Zr2TiN3 [I4/mmm, no. 139], (110) surface plane, 6.8 Å thick / r2SCAN / N(E) within ~0.2 eV of EF: 0.381 states/eV per atom